Simulation summary

crystal  symmetry  functional  result
Li₃EuAg₂  No. 191  PBE  atomic volume 21.2 A^3/atom
Cs3Ni(CN)3  P-62m  r2SCAN  net magnetization 0.00 Bohr magnetons per atom
PbMn₄Fe₃O₁₂  No. 204  r2SCAN  E_f -1.74 eV per atom
BPO₄  No. 9  r2SCAN  net magnetization 0.00 Bohr magnetons per atom
Li₂NiO₃  No. 12  r2SCAN+U  atomic volume 7.9 A^3/atom
NaBeSb  P-6m2  r2SCAN  r2SCAN electronic dielectric constant 7.76
ScMn₂Fe₄Ga₆  No. 71  r2SCAN  theoretical E_gap 0.00 eV
Lu₂HgF₆  No. 225  r2SCAN  atomic volume 17.9 A^3/atom